InZn<sub>2</sub>Zr<sub>2</sub> (P4/mbm) by r2SCAN meta-GGA → shear modulus 52 GPa, E 136 GPa
Sn<sub>2</sub>CuPt (P-3m1), (02-21)-oriented surface by r2SCAN meta-GGA → workfunction 4.42 eV
Co<sub>12</sub>Ce<sub>2</sub>P<sub>7</sub> (P-6) by r2SCAN meta-GGA → shear modulus 104 GPa, E 267 GPa
Sr6YRh(BO3)6 (R-3) by HSE06 hybrid DFT → theoretical energy band gap 4.39 eV
In<sub>4</sub>Se (I4/m) by r²SCAN+rVV10 → ΔE<sub>f</sub> -0.15 eV atom⁻¹
Zr5ZnSn3 (P63/mcm) by r2SCAN meta-GGA → shear modulus 74 GPa, E 183 GPa
PtTe<sub>7</sub>Se<sub>32</sub> (P1), (010)-oriented surface by r²SCAN+rVV10 (remark: may be polar) → E<sub>surf</sub> 0.25 J/m²
Ir<sub>6</sub>Ti<sub>2</sub>B (Fm-3m) by r2SCAN meta-GGA → volumetric mass density 17.00 g/cm³, decomposition energy ΔE<sub>d</sub> (compound minus competing phases) 5 meV per atom, cohesive energy per atom 7.21 eV atom⁻¹, total density of states (TDOS) at E<sub>F</sub> 0.33 per eV per atom
CuSi<sub>2</sub>P<sub>3</sub> (Cc) by r2SCAN meta-GGA → shear modulus 66 GPa, E 164 GPa
GaLaTe<sub>2</sub> (P2<sub>1</sub>/m) by HSE06+D3 → ΔE<sub>f</sub> -1.30 eV atom⁻¹
cubic CoGe, (110)-oriented surface, spin-unpolarized by r2SCAN meta-GGA → E<sub>surf</sub> 1.32 J/m²
GaNiTa<sub>4</sub> (I422) by r2SCAN meta-GGA → average surface energy γ<sub>avg</sub> of the Wulff particle 2.65 J/m², Wulff area ratio A<sub>hkl</sub>/A<sub>total</sub> for the dominant form 40.4 %, ECS flatness 1.01, degree of elongation of the equilibrium particle shape 1, Wulff crystal sphericity 0.98, formation energy ΔE<sub>f</sub> for a 5 nm crystallite 0.076 eV atom⁻¹